First-principles data

gaseous COF2 (name: carbonyl fluoride) was studied in ωB97X-D3(BJ), where its net atomic charge of carbon in the Hirshfeld scheme equals 0.32 e, its net atomic charge of oxygen in the Hirshfeld scheme equals -0.23 e and its partial charge per F atom (Hirshfeld) equals -0.04 e. gaseous CHF2 (name: difluoromethyl radical) was studied in ωB97X-D3(BJ), where its net atomic charge of carbon in the Hirshfeld scheme equals 0.09 e, its net atomic charge of hydrogen in the Hirshfeld scheme equals 0.07 e, its partial charge per F atom (Hirshfeld) equals -0.08 e, its Hirshfeld spin population on the C atom equals 0.71, its Hirshfeld spin population on the H atom equals 0.06 and its Hirshfeld ρ_s per F atom equals 0.12.